XeC2O4F2 (C2/m)
functional: v2-sregTM
conduction-band effective mass: 2.35 m0

Ti5Co4Ag (P4/mmm, No. 123), +1.5% [110] uniaxial strain, lateral dimensions fixed
functional: EAM (force field)
remark: doubtful: it relaxed to a cell whose proportions differ from the given one's by over 8%
energy relative to the unstrained structure: 1.815 meV per atom
uniaxial stress (tension positive): 2.553 GPa

PdCo3GeSi3 (R3, No. 146), external pressure of 20 GPa
functional: r2SCAN
atomic volume: 10.9 Å³/atom

UCoSb (F-43m, No. 216)
functional: PBEsol
remark: without LO-TO splitting
top zone-centre optical mode: 171 cm^-1